Calculated properties

| Crystal | Space group | Case | Functional | Remark | Result | expt. |
|---|---|---|---|---|---|---|
| monoclinic digallium triselenide | - | - | HSE06+D3 | - | theoretical least direct gap 2.19 eV; density 5.26 g/cm³; energy above competing phases -29 meV/atom | band gap = 1.98 eV (β, 300 K, electrical) |
| Gd$_{2}$RuPd | #38 | - | r2SCAN | - | formation energy -0.5 eV/atom | - |
| KTl$_{3}$UO$_{5}$ | #11 | - | r2SCAN | - | theoretical band gap 1.6 eV | - |
| NaNbN$_{2}$ | #122 | - | r2SCAN | - | theoretical band gap 2.8 eV | - |
| Mo2CuAl5 | P42/nnm | - | r2SCAN | - | density 5.63 g/cm³; energy above competing phases 33 meV/atom; cohesive energy 4.46 eV/atom; states at Fermi level 0.05 per eV per atom | - |
| Ta7Mo2Hg | P4/nmm | - | r²SCAN+rVV10 | - | formation energy 0.0 eV/atom | - |
| (001) Pt$_{5}$AlP surface | #123 | - | r2SCAN | - | work function 5.5 eV | - |
| (100) Rb$_{2}$SnO$_{2}$ surface | #14 | - | r²SCAN+rVV10 | - | surface energy 0.3 J/m2 | - |
| orthorhombic nickel monogermanide | #62 | - | r2SCAN | - | formation energy -0.3 eV/atom | - |
| LaCu$_{2}$B$_{2}$C | #139 | - | r2SCAN | - | theoretical band gap 0.0 eV | - |
| Ba$_{2}$CdB$_{6}$O$_{12}$ | #148 | - | r²SCAN+rVV10 | - | volume 12 Å³/atom | - |
| PdTl$_{2}$ | #164 | - | r2SCAN | - | formation energy 0.0 eV/atom | - |
| Zr6Ir7Ga16 | Fm-3m | - | r2SCAN | - | volume 16 Å³/atom | - |
| Zn-doped (10^17.6 cm⁻³) AlSb alloyed with 50% GaSb and grown at 500 °C with an anion share of 0.55 | - | - | Our DFT code (r²SCAN) | in holes, at the solubility limit | log10 of the doping limit per cm³ 20.42 | - |
| CuGaSe$_{2}$ with Be impurities at 10^20.2 cm⁻³, obtained under growth conditions of T = 950 °C, anion share 1 and Cu share 1 | - | - | Our DFT code (r²SCAN) | - | acceptor level 0.0408 eV | - |
| CdTe, doped with 10^16.5 cm⁻³ P, grown at 700 °C with anion share 0.5 | - | - | VASP (PBEsol with hybrid band edges) | - | log10 of the holes per cm³ 16.49; log10 of the compensating charge per cm³ 14.58; supersaturation -0.384 eV | - |
| IrGa$_{3}$ | #63 | - | r2SCAN | - | density 9.73 g/cm³; energy above competing phases 128 meV/atom; cohesive energy 4.19 eV/atom; states at Fermi level 0.36 per eV per atom | - |
| TlAlSiS4 | I222 | - | HSE06 | - | formation energy -0.9 eV/atom | - |
| (11-2) LaThB$_{2}$C$_{2}$ surface | #12 | - | r2SCAN | - | surface energy 0.9 J/m2 | - |
| VMo$_{2}$S$_{4}$ | #12 | - | r2SCAN | - | formation energy -1.0 eV/atom | - |
| CaGa$_{2}$O$_{4}$ (monocalcium gallate) | #63 | - | HSE06 | - | theoretical band gap 4.4 eV | - |
| TiNb$_{4}$Sn$_{2}$Si | #140 | - | PBEsol | - | density 8.14 g/cm³; states at Fermi level 0.52 per eV per atom | - |
| HgIn$_{2}$Se$_{4}$ (mercury indium selenide) | #121 | - | a search for surface states (r²SCAN) | - | theoretical part of the gap that surface states fill 0.09 eV; theoretical reach of filled surface states into the gap 0.09 eV; theoretical reach of empty surface states into the gap 0.00 eV | - |
| CuAlS$_{2}$–CuGaS$_{2}$ alloy (10% CuGaS$_{2}$) with zinc and germanium doping concentrations of 10^20.5 and 10^20.2 cm⁻³, respectively (growth temperature 950 °C, anion share 1, copper share 1) | - | - | VASP (PBEsol with hybrid band edges) | - | log10 of the solubility per cm³ 21.13; supersaturation -0.163 eV | - |
| PaAl$_{4}$ | #65 | - | r2SCAN | - | formation energy -0.2 eV/atom | - |
| Ba$_{2}$BiSbO$_{6}$ | #148 | - | r2SCAN | - | magnetic moment 0.0 μB/atom | - |
| SrPt | #63 | - | PBE | - | formation energy -0.8 eV/atom | - |
| ilmenite potassium metaantimonate | - | - | rev-vdW-DF2 | - | formation energy -1.7 eV/atom | - |
| Si: silicon with 3 Au added and 1 Si removed, in charge state −1, structure e5d485 | - | - | r2SCAN | - | energy from the start 0.18 eV | - |
| SrTiO$_{3}$ (strontium titanium oxide) | #167 | - | r2SCAN | - | magnetic moment 0.0 μB/atom | - |
| LaRuGe | #129 | - | r²SCAN+rVV10 | - | volume 22 Å³/atom | - |
| PrNiH$_{3}$ | #63 | compare: mixture | LDA | 4f levels left out | volume in LDA 10.05 Å³ per atom; formation energy in LDA -0.555 eV per atom | - |